First-principles data

Compound  Symmetry  Case  Functional  Remark  Result
VTiO$_{4}$  P2$_{1}$/c  -2.4% uniaxial strain along [100]  GGA-PBE  -  longest distance from O to its first shell of neighbours 1.982 Å; mean transverse strain 0.809 %
MgSnO2  P3m1  on the lattice of MgZnO2  GGA-PBEsol  -  density of states within about 0.4 eV of the Fermi level 0.173 states/eV per atom
Ga3PAs2  Imm2  -  PET-OMAD-S (machine-learned potential)  -  shear modulus (Hill average) 39.18 GPa; Young's modulus (Hill average) 98.86 GPa; Poisson's ratio (Hill average) 0.262; Vickers hardness (empirical estimate) 5.916 GPa; longitudinal speed of sound in a polycrystal 4.949 km/s; transverse speed of sound in a polycrystal 2.812 km/s
ordered Ge$_{0.5}$Si$_{0.5}$C  R3m  -0.5% biaxial strain in the (11-20) plane  PET-OMAD-S (machine-learned potential)  -  volume 11.0 Å³/atom
In$_{7}$Au$_{4}$Sb  Amm2  -1.5% uniaxial strain along [010]  GGA-PBEsol  -  volume 23.5 Å³/atom
Al4AsPS3  P-6m2  -  PET-OMAD-S (machine-learned potential)  -  volume 19.1 Å³/atom
MoVS$_{5}$  I4mm  -  PET-MAD-S 1.6 (machine-learned potential)  -  lowest optical phonon at the zone centre (negative if imaginary) -71.29 cm⁻¹
TaWMo2S8  Imm2  +3.6% biaxial strain in the (010) plane  r²SCAN+D3(BJ)  -  volume 19.4 Å³/atom
Zn$_{5}$CdMg$_{2}$O$_{8}$  Cm  +0.5% biaxial strain in the (001) plane  r²SCAN  -  longest distance from O to its first shell of neighbours 2.204 Å; strain normal to the (001) plane -0.578 %
Zr$_{4}$GeSb$_{7}$  Pm  -  r²SCAN  -  density of states within about 0.4 eV of the Fermi level 0.267 states/eV per atom
PbZrBa$_{2}$O$_{6}$  P4/mmm  +3% biaxial strain in the (001) plane, other dimensions held  PET-OMAD-S+D3(BJ) (machine-learned potential)  -  energy relative to the unstrained cell 26.25 meV/atom; mean in-plane stress, positive in tension 8.673 GPa
GeSi$_{2}$N$_{4}$  P2$_{1}$/m  -2.4% biaxial strain in the (001) plane  GGA-PBEsol  -  calculated smallest direct gap 3.731 eV
ordered Ca<sub>0.5</sub>Ba<sub>0.5</sub>SnO<sub>3</sub>  Amm2  at 8 GPa  r²SCAN  -  calculated smallest direct gap 2.681 eV
ThCr2Si2-type Co$_{2}$BaAs$_{2}$  I4/mmm  spins alternating (100) planes  DFT-LDA  doubtful: it includes the strain energy of another functional's geometry  energy relative to the ferromagnetic start -13.07 meV per Co atom
HgCd$_{2}$S$_{3}$  P3m1  +2% biaxial strain in the (0001) plane  PET-OMAD-S (machine-learned potential)  without LO-TO splitting  top optical phonon 282 cm-1
CeBaO$_{2}$F$_{2}$  R3m  -1% biaxial strain in the (10-10) plane  GGA-PBE  -  calculated smallest direct gap 1.886 eV
TcO$_{3}$ (technetium(VI) oxide)  Pm$\bar{3}$m  -  r²SCAN  -  Poisson's ratio (Hill average) 0.271; longitudinal speed of sound in a polycrystal 9.332 km/s; transverse speed of sound in a polycrystal 5.231 km/s; elastic Debye temperature 737.0 K
GaTe (gallium(II) telluride)  -  two-dimensional crystal, +6% uniaxial strain in its plane, at right angles to a shortest lattice vector  GGA-PBE  -  mean distance to the nearest neighbour 2.598 Å; height between the outermost atoms 4.928 Å; shortest distance from Ga to its first shell of neighbours 2.477 Å; longest distance from Ga to its first shell of neighbours 2.774 Å; transverse strain in the plane -0.935 %
Ga$_{2}$InSc$_{3}$N$_{6}$  C2  -  DFT-LDA  -  hole mass (harmonic mean over directions) 0.501 m_e
Al$_{2}$Cr$_{3}$WC$_{2}$  P3m1  -  GGA-PBEsol  -  density 7.573 g/cm³; mean distance to the nearest neighbour 2.145 Å; lattice constant a 2.868 Å; lattice constant c 12.86 Å; mean distance from the W site to its 3 nearest neighbours 2.104 Å
pentlandite nonacobalt octasulfide  -  +1.5% biaxial strain in the (001) plane  GGA-PBEsol  -  density of states within about 0.4 eV of the Fermi level 0.471 states/eV per atom
Zr$_{2}$AlKO$_{6}$  Amm2  -  MACE-MPA-0 (machine-learned potential)  -  energy of formation -2.92 eV/atom
Ni$_{3}$Ru$_{3}$Sc$_{2}$C$_{2}$  P$\bar{4}$m2  -  DFT-LDA  -  density of states within about 0.2 eV of the Fermi level 0.650 states/eV per atom
CoGe$_{3}$Ni$_{2}$Si$_{3}$  I$\bar{4}$m2  -  PET-OMat-S (machine-learned potential)  -  lowest optical phonon at the zone centre (negative if imaginary) 85.45 cm⁻¹
GaIn$_{2}$N$_{3}$  Cm  +1.2% uniaxial strain along [001]  PET-MAD-S 1.6+D3(BJ) (machine-learned potential)  -  volume 14.0 Å³/atom
ordered CdSe$_{0.5}$Te$_{0.5}$  R$\bar{3}$m  -  DFT-LDA  -  density 7.575 g/cm³; mean distance to the nearest neighbour 2.838 Å; lattice constant a 4.032 Å; lattice constant c 20.15 Å; mean distance from the Cd site to its 6 nearest neighbours 2.872 Å
AlBiO$_{3}$  R3m  -  r²SCAN  doubtful  shortest distance from Bi to its first shell of neighbours 2.257 Å; longest distance from Bi to its first shell of neighbours 2.257 Å
Al3P2As  P3m1  -  GGA-PBE  -  volume 21.7 Å³/atom
AlInPAs  R3m  +1.6% biaxial strain in the (11-20) plane, other dimensions held  PET-OMat-S (machine-learned potential)  -  energy relative to the unstrained cell 5.938 meV/atom; mean in-plane stress, positive in tension 2.285 GPa
CdZnTe2  P3m1  +3% biaxial strain in the (0001) plane  GGA-PBEsol  -  volume 32.0 Å³/atom
In$_{2}$NP  Pmn2$_{1}$  -  r²SCAN  -  density 5.677 g/cm³; mean distance to the nearest neighbour 2.266 Å; lattice constant a 3.813 Å; lattice constant b 6.771 Å; lattice constant c 6.223 Å; mean distance from the P site to its 7 nearest neighbours 3.022 Å
V$_{2}$TiNaO$_{6}$  Cm  -  GGA-PBEsol  -  energy of formation -2.52 eV/atom